First-principles data

1. FeRhNi2 intermetallic (space group No. 25), lattice parameters set to FeCoNi2 values: PBE net magnetic moment μ 1.1 μB per atom
2. BiVBr6, sheet, +1% uniaxial strain along a shortest lattice vector: WC net magnetic moment μ 0.2 μB per atom